First-principles data

Li2PbSi (P6_3/mmc), P = 1 GPa by PW91 -> V/N 22.2 Å^3/atom